{"formula": "CH2C(C)CH adsorbed on Ru(10-11)", "xc": "rev-vdW-DF2", "remark": "this method missed its lab check", "formation energy relative to CH4(g) and H2(g) [eV]": 3.20}
{"formula": "flake-C13 adsorbed on Mo(321)", "case": "flake-C13: three fused rings of six bare carbon atoms, around one that they share", "xc": "r²SCAN+rVV10//rev-vdW-DF2", "remark": "the same calculation in rev-vdW-DF2 missed its lab check", "formation energy relative to CH4(g) and H2(g) [eV]": 19.01}